{"formula": "reaction Ir(MeCp)(chd)* → Ir(chd)* + (MeCp)* on Ir(211)", "case": "chd: 1,3-cyclohexadiene", "xc": "harmonic transition-state theory on r2SCAN+rVV10//rev-vdW-DF2", "remark": "the same calculation in rev-vdW-DF2 missed its lab check on barriers; an adsorbate's ring lies on the surface, and has nearly left its metal", "200 °C forward rate constant, log10(k/s⁻¹)": 3.7, "300 °C forward rate constant, log10(k/s⁻¹)": 5.3, "400 °C forward rate constant, log10(k/s⁻¹)": 6.5}
{"formula": "CH₃CH₂OH* + Br* → CH₃CH₂O* + HBr* on Mo(110) predosed to 5.3 Br per nm²", "case": "simulation cell of 1.12 nm² in the surface plane", "xc": "harmonic transition-state theory on r2SCAN+rVV10//rev-vdW-DF2", "remark": "the same calculation in rev-vdW-DF2 missed its lab check on clean surfaces' barriers; the layer rearranges into a higher form than its reference, and a lower one may exist", "common logarithm of the rate constant of the forward reaction in s⁻¹ per site, at 200 °C and unit coverages": 0.5, "common logarithm of the rate constant of the forward reaction in s⁻¹ per site, at 300 °C and unit coverages": 2.4, "common logarithm of the rate constant of the forward reaction in s⁻¹ per site, at 400 °C and unit coverages": 3.9, "300 °C reverse rate constant per site at unit coverages, log10(k/s⁻¹)": 9.3}
{"formula": "reaction Rh(MeCp)(chd)* → Rh(MeCp)* + chd* on Rh(111) precovered with 7.6 O per nm²", "case": "1.57 nm² cell, chd: 1,3-cyclohexadiene", "xc": "harmonic transition-state theory on RPBE//rev-vdW-DF2", "remark": "includes a transfer of charge that depends on the cell, and is probably overstated; the layer has a lower arrangement that the search missed; the search may have missed a lower arrangement of the layer; DFT didn't follow the whole path; may be too fast, as any rise to the separated fragments isn't counted", "200 °C forward rate constant, log10(k/s⁻¹)": -2.8, "300 °C forward rate constant, log10(k/s⁻¹)": -0.3, "400 °C forward rate constant, log10(k/s⁻¹)": 1.5}
{"formula": "the reaction CH3OH* → CH2OH* + H* on Ru(0001) precovered with 1.9 (Cp) per nm²", "case": "1.59 nm² cell", "xc": "harmonic transition-state theory on optB88-vdW//rev-vdW-DF2", "remark": "the same calculation in rev-vdW-DF2 missed its lab check on clean surfaces' barriers", "200 °C forward rate constant, log10(k/s⁻¹)": 5.2, "300 °C forward rate constant, log10(k/s⁻¹)": 6.4, "400 °C forward rate constant, log10(k/s⁻¹)": 7.2, "300 °C reverse rate constant per site at unit coverages, log10(k/s⁻¹)": 5.4}